Computed values

At the r2SCAN+rVV10 level, hexagonal chromium(I) hydride shows a site-resolved spin magnetic moment of Cr of 2.27 μB. As measured, GdAg2 (I4/mmm) has a = 3.726 Å (C11 type). At the LDA level, GdAg2 in I4/mmm shows a lattice constant a of 3.646 Å and a lattice parameter c of 9.108 Å. At the SCAN level, triuranium silicide in I4/mcm shows a site-resolved spin magnetic moment of U of 0.00 μB. Experiment gives HoN (Fm-3m) a formation enthalpy of -356 kJ/mol (rock salt). According to PBEsol, rock-salt holmium(III) nitride has an E_f of -1.88 eV/atom.